the Nb-Co-Ru compound NbCo4Ru in F-43m, #216 was studied in r²SCAN, where its calculated bandgap energy equals 0.0 eV.